At the HISS level, a (10-10) thin film of WCr$_2$ (about 8 Å thick, with molybdenum in place of the outermost chromium) shows an electronic density of states near the Fermi level (within about 0.2 eV) of 0.560 states/eV per atom.